First-principles data

Ba2SrSeO6 (R-3) by PBEsol => electron effective mass m* 0.49 m_0